[r2SCAN+rVV10] W_3 on clean monoclinic WO3(001) (remark: this method missed its lab check; reactions weren't searched for, so a lower one may exist): energy of a form that breaks surface bonds, relative to the lowest intact form = -1.24 eV
[r2SCAN+rVV10] Mn_2 cluster on the clean InP(110) surface (remark: this method missed its lab check; reactions weren't searched for, so a lower one may exist): energy of a form that breaks surface bonds, relative to the lowest intact form = -0.45 eV
[r2SCAN+rVV10] adsorbed Ta 3-mer on clean rutile-type TiO2(110) (remark: depends on the slab's thickness; this method missed its lab check; reactions weren't searched for, so a lower one may exist): energy of a form that breaks surface bonds, relative to the lowest intact form = -1.72 eV
[r2SCAN+rVV10] 4-atom Mn cluster on CH3-terminated Si(111), with one CH3 per top-layer Si atom (remark: this method missed its lab check; reactions weren't searched for, so a lower one may exist): energy of a form that breaks surface bonds, relative to the lowest intact form = -2.74 eV
[r2SCAN+rVV10] Ni_3 on NH-terminated TiN(111), NH filling every site of the next N layer (remark: an idealized termination; this method missed its lab check; reactions weren't searched for, so a lower one may exist): energy of a form that breaks surface bonds, relative to the lowest intact form = -0.30 eV
[DFT-PBEsol] 5-atom Re cluster on θ-TaN(0001) with a full layer of NH in the sites of the next N (remark: an idealized termination; the same calculation in r2SCAN+rVV10 missed its lab check; reactions weren't searched for, so a lower one may exist): energy of a form that breaks surface bonds, relative to the lowest intact form = -4.44 eV
[r2SCAN+rVV10] Ta_5 on single-layer MoSe2 (remark: this method missed its lab check; reactions weren't searched for, so a lower one may exist): energy of a form that breaks surface bonds, relative to the lowest intact form = -2.46 eV